PBEsol on HSE06 geometries gives interstitial H (charge +1; 7.3 Å into the 4H-SiC from the interface; nearest its centre are H at 0.0 Å, C at 1.1 Å and Si at 1.9 Å) in a stack of nitrided SiO$_{2}$/4H-SiC(11-20) (remark: atoms' shifts narrowly missed their lab check; one small model of the interface) an initial-state C 1s BE with the defect minus that without it, for one atom 1.1 Å from the defect center of 1.53 eV, a defect-induced Si 2p core-level binding energy shift (initial-state approximation, single atom at 1.9 Å from the defect centre, lower-valued of 2 groups there) of 0.83 eV, a defect-induced initial-state Si 2p binding-energy shift for one atom 1.9 Å from the defect center (higher-valued of 2 site types at that distance) of 0.91 eV, an initial-state C 1s BE with the defect minus that without it, for one atom 2.1 Å from the defect center of 0.60 eV, an initial-state C 1s BE with the defect minus that without it, for one atom 2.2 Å from the defect center of 0.57 eV and an initial-state Si 2p BE with the defect minus that without it, for one atom 2.2 Å from the defect center of 0.56 eV.